{"formula": "hexagonal Be2DyIr3", "sg": "P6/mmm, no. 191", "xc": "r²SCAN", "formation energy [eV/atom]": -0.73}
{"formula": "hexagonal GeLi3", "sg": "P6_3/mmc, no. 194", "xc": "r²SCAN", "formation energy [eV/atom]": -0.29}
{"formula": "rhombohedral Cs2F6S", "sg": "R3m, no. 160", "xc": "r2SCAN+rVV10", "formation energy [eV/atom]": -2.30}
{"formula": "monoclinic LiSbSe2", "sg": "C2/c, no. 15", "xc": "r²SCAN", "formation energy [eV/atom]": -0.72}
{"formula": "cubic AlPdTi6", "sg": "Pm-3, no. 200", "xc": "r2SCAN+rVV10", "formation energy [eV/atom]": -0.28}
{"formula": "LiCu2P2", "sg": "I4/mmm", "xc": "r²SCAN", "formation energy [eV/atom]": -0.39}
{"formula": "monoclinic BrFGe", "sg": "P2_1, no. 4", "xc": "r2SCAN+rVV10", "formation energy [eV/atom]": -1.35}
{"formula": "trigonal InPbSnTe3", "sg": "P3m1, no. 156", "xc": "r2SCAN+rVV10", "formation energy [eV/atom]": -0.36}
{"formula": "ZrHg6Zn", "sg": "Fm-3m", "xc": "r²SCAN", "formation energy [eV/atom]": 0.04}
{"formula": "hexagonal MoS4Ta", "sg": "P-6m2, no. 187", "xc": "r²SCAN", "formation energy [eV/atom]": -1.07}
{"formula": "tetragonal B2Co2Hf", "sg": "I4/mmm, no. 139", "xc": "r²SCAN", "formation energy [eV/atom]": -0.63}
{"formula": "monoclinic Li2P2S6", "sg": "C2/m, no. 12", "xc": "r2SCAN+D4", "formation energy [eV/atom]": -0.68}
{"formula": "orthorhombic Cu2MgS4Si", "sg": "Pmn2_1, no. 31", "xc": "r²SCAN", "formation energy [eV/atom]": -0.85}
{"formula": "Mg2Ru2Sn", "sg": "I4/mmm", "xc": "r²SCAN", "formation energy [eV/atom]": -0.09}
{"formula": "cubic Li2TlYb", "sg": "Fm-3m, no. 225", "xc": "r²SCAN", "formation energy [eV/atom]": -0.28}
{"formula": "monoclinic Br3GeNa", "sg": "Cc, no. 9", "xc": "r2SCAN+rVV10", "formation energy [eV/atom]": -1.04}
{"formula": "cubic ScTh", "sg": "Fd-3m, no. 227", "xc": "r2SCAN+rVV10", "formation energy [eV/atom]": 0.10}
{"formula": "tetragonal Ca5GeRu2", "sg": "I4/mcm, no. 140", "xc": "r²SCAN", "formation energy [eV/atom]": -0.12}
{"formula": "orthorhombic O8TaYZr2", "sg": "Fmm2, no. 42", "xc": "r²SCAN", "formation energy [eV/atom]": -3.62}
{"formula": "orthorhombic AsCsH2", "sg": "Cmcm, no. 63", "xc": "r2SCAN+rVV10", "formation energy [eV/atom]": -0.35}
{"formula": "monoclinic Ac2HfMgO6", "sg": "P2_1/c, no. 14", "xc": "r²SCAN", "formation energy [eV/atom]": -3.62}
{"formula": "hexagonal AlP2RbZn", "sg": "P6_3mc, no. 186", "xc": "r²SCAN", "formation energy [eV/atom]": -0.64}
{"formula": "orthorhombic Ag2Cs3LiTe3", "sg": "Cmcm, no. 63", "xc": "r2SCAN+rVV10", "formation energy [eV/atom]": -0.92}
{"formula": "tetragonal B2Fe2Tb", "sg": "I4/mmm, no. 139", "case": "without spin polarization", "xc": "r²SCAN", "formation energy [eV/atom]": -0.28}
{"formula": "monoclinic BCdLiS3", "sg": "Cc, no. 9", "xc": "r2SCAN+rVV10", "formation energy [eV/atom]": -0.83}
{"formula": "rhombohedral cobalt oxyhydroxide (CoO(OH))", "sg": "R3m, no. 160", "xc": "r²SCAN", "formation energy [eV/atom]": -1.25}
{"formula": "trigonal Mo2SSe3", "sg": "P3m1, no. 156", "xc": "r2SCAN+rVV10", "formation energy [eV/atom]": -0.81}
{"formula": "tetragonal As4Bi2Cs3Rh6", "sg": "I4mm, no. 107", "xc": "r²SCAN", "formation energy [eV/atom]": -0.60}
{"formula": "LuOF", "sg": "R-3m", "xc": "r²SCAN", "formation energy [eV/atom]": -4.12}
{"formula": "VGa4", "sg": "Im-3m", "xc": "PBEsol", "formation energy [eV/atom]": -0.06}
{"formula": "trigonal Ba2NNa3", "sg": "P-3m1, no. 164", "xc": "r²SCAN", "formation energy [eV/atom]": -0.29}
{"formula": "orthorhombic Be3Cu2Zr", "sg": "Cmmm, no. 65", "xc": "r²SCAN", "formation energy [eV/atom]": -0.21}